First-principles data

[DFT-PBEsol] HgS5Zn4 (#160): formation energy = -0.7 eV/atom
[RPBE] ScAlO3 (R-3c): formation energy = -3.0 eV/atom
[SevenNet-0+D3(BJ) (machine-learned potential)] AlInO3 (#161): formation energy = -2.3 eV/atom
[PET-OMAD-S (machine-learned potential)] GeSiW (#107): formation energy = -0.2 eV/atom
[DFT-PBE] CaNi2Si2 (#139): formation energy = -0.6 eV/atom
[PBE+D3(BJ)] LaLuTe6 (#38): formation energy = -1.0 eV/atom
[PET-MAD-S 1.6 (machine-learned potential)] Cu2HgZn (#47): formation energy = 0.0 eV/atom
[DFT-PBE] AlHgInO4 (#160): formation energy = -1.6 eV/atom
[vdW-DF-cx] Pb2Se3Sn (#164) (remark: doubtful: it includes the strain energy of another functional's geometry): formation energy = -0.5 eV/atom
[DFT-PBEsol] TaW3 (Fm-3m): formation energy = -0.1 eV/atom
[PET-OMAD-S (machine-learned potential)] Ag2Mo3 (#12): formation energy = 0.5 eV/atom
[SevenNet-l3i5 (machine-learned potential)] orthorhombic LaScO3 (Pnma): formation energy = -3.5 eV/atom
[DFT-PBE] potassium fluoride (#225): formation energy = -2.7 eV/atom; vs measured: formation enthalpy -567.3 kJ/mol (298 K)
[DFT-PBE] C3Si (#9): formation energy = 0.6 eV/atom
[DFT (LDA)] Co2FeNi (#123) (remark: doubtful: it includes the strain energy of another functional's geometry): formation energy = 0.0 eV/atom
[DFT-PBE] AuAg (P-6m2): formation energy = 0.0 eV/atom; vs measured: Ag0.5Au0.5 (alloy, Fm-3m): formation enthalpy -0.95 kcal/mol (solid solution)